DFT results

Within transition-state theory on rev-vdW-DF2//r2SCAN+rVV10, tricarbonyl(cycloheptatriene)molybdenum adsorbed on a full inhibitor layer of trimethoxy(propyl)silane (bound by Si(nPr)(OMe)3 → SiC5H13O2* + CH3O*; 1.7 per nm²) on clean (100) surface of TiN (surface cell area 1.78 nm², p = 10 Pa) (remark: not checked against measurements; with estimated vibrations) is found to have a log10 of the equilibrium fractional coverage by the intact molecule, ignoring reactions (250 °C) of -10.0.
Within transition-state theory on ωB97M-V//r2SCAN+rVV10, the reaction Hf(NMe2)4 → HfC8H24N4(H)* (in which the surface's O-H bond parts, with what it took from the surface in brackets; Hf(NMe2)4 = tetrakis(dimethylamido)hafnium) at a full inhibitor layer of phenylphosphonic acid (bound by PhPO3H2 + OH* → PC6H5O3* + H* + H2O; 3.3 per nm²) on OH-terminated amorphous HfO2 (6.7 OH nm⁻²) (surface cell area 1.19 nm², p = 10 Pa) (remark: not checked against measurements; one patch of a glass that a learned potential made; the product can fall back, so it assumes a further step that takes 1 s; with estimated vibrations) is found to have a log10 of the net rate per site in s⁻¹, ignoring competing reactions (150 °C) of -15.2, a log10 of the net rate per site in s⁻¹, ignoring competing reactions (250 °C) of -16.2 and a log10 of the net rate per site in s⁻¹, ignoring competing reactions (350 °C) of -17.0.